Simulation summary

| Crystal | Space group | Case | Theory | Remark | Result |
|---|---|---|---|---|---|
| NbSSe | P3m1 | - | AM05 | - | near-Fermi-level density of states (DOS, window half-width ≈ 0.4 eV) 0.720 states/eV per atom |
| Hg2SnGeAs4 | I-42m | - | HSEsol | - | near-Fermi-level density of states (DOS, window half-width ≈ 0.4 eV) 0.070 states/eV per atom |
| SrZnF5 | C2/c | - | r²SCAN | - | near-Fermi-level density of states (DOS, window half-width ≈ 0.4 eV) 0.574 states/eV per atom; G_VRH 19.13 GPa; Hill Young's modulus EH 52.07 GPa; Poisson's ratio (Voigt–Reuss–Hill average) 0.361; polycrystalline longitudinal sound velocity 4.862 km s⁻¹; transverse elastic wave velocity in the polycrystal 2.268 km s⁻¹ |
| SrPt2Al9 | P6/mmm | - | r²SCAN | - | near-Fermi-level density of states (DOS, window half-width ≈ 0.4 eV) 0.368 states/eV per atom |
| Mg2Cu3PtZn6 | Imm2 | - | DFT-LDA | - | near-Fermi-level density of states (DOS, window half-width ≈ 0.4 eV) 0.331 states/eV per atom |
| TaTi5C4Si2 | P3m1 | - | GAM | - | near-Fermi-level density of states (DOS, window half-width ≈ 0.4 eV) 0.293 states/eV per atom |
| ZrTaAg | P4/nmm | - | r2SCAN+SOC | - | near-Fermi-level density of states (DOS, window half-width ≈ 0.4 eV) 0.830 states/eV per atom |
| Ag4In3SnSb4 | Pm | - | optB88-vdW | doubtful: the k-mesh, or the interpolation on it, may be too coarse | near-Fermi-level density of states (DOS, window half-width ≈ 0.4 eV) 0.402 states/eV per atom |
| Ti8PbGe3 | Imm2 | 7.5 GPa | r²SCAN | - | near-Fermi-level density of states (DOS, window half-width ≈ 0.4 eV) 0.676 states/eV per atom |
| TaTi3Co2 | Fmm2 | - | GGA-PBEsol | - | near-Fermi-level density of states (DOS, window half-width ≈ 0.4 eV) 1.329 states/eV per atom; maximum phonon frequency at Γ (simulation cell) 288.6 cm-1; mixing energy relative to Ta2Co and Ti2Co in the I4/mcm structure 15.54 meV/atom |
| ZrV2N3 | R32 | - | r²SCAN | - | near-Fermi-level density of states (DOS, window half-width ≈ 0.4 eV) 0.457 states/eV per atom |
| ScCo2BSi | Fmm2 | - | GGA-PBEsol | - | near-Fermi-level density of states (DOS, window half-width ≈ 0.4 eV) 0.473 states/eV per atom |